Simulation summary

tetragonal SnZnO2 [P4mm]
functional: PBEsol
remark: doubtful: it includes the strain energy of another functional's geometry
E_f: -1.2 eV atom⁻¹